First-principles data

Formula & Space group & Functional & Formation energy [eV per atom] \\
\hline
NaLiZnSe2 (sodium lithium zinc selenide) & P3m1 & DFT-r2SCAN & -1.17 \\
Li$_{3}$Cd$_{2}$In$_{3}$ & R3m & r²SCAN+rVV10 & -0.23 \\